DFT results

Task: estimate the DFT-r2SCAN result for Rh_i diffusion in hexagonal vanadium aluminium carbide (space group P63/mmc, no. 194) (remark: not checked against measurements).
Answer: barrier to migration parallel to the (001) plane 0.26 eV and solution energy at the highest saddle point, relative to bulk Rh 2.32 eV

Task: estimate the DFT-r2SCAN result for diffusion of the interstitial C along the coincidence interface of NiAl(110) with Si-terminated 3C-SiC(111) (coincidence-site match of 10:14 surface cells, θ = 10.9°, SiC strain 1.4%, -0.6%) (remark: this method missed its lab check; an idealized interface).
Answer: energy barrier to migration along [001] 2.21 eV, energy barrier to migration along [1-10] 1.89 eV, lowest-direction migration energy relative to bulk 1.46 eV and migration barrier in the easiest direction minus the bulk's, plus the segregation energy -0.79 eV

Task: estimate the DFT-PBEsol result for diffusion of the interstitial B in bulk fluorite CoSi2 (remark: not checked against measurements; the defect's lowest form includes an antisite, and might come apart; a path might leave an antisite behind; some host atoms leave their sites in the lowest form).
Answer: migration energy 2.40 eV

Task: estimate the DFT-r2SCAN result for Ni_i diffusion in hexagonal Ta5N6 (space group P63/mcm, no. 193) (remark: not checked against measurements; the ideal crystal is unstable in this method; may be a little too low, as the path may rely on the cell's periodic images).
Answer: barrier to migration parallel to the (001) plane 3.17 eV, upper bound on the 3D migration barrier 6.73 eV and solution energy at the highest saddle point, relative to bulk Ni 5.74 eV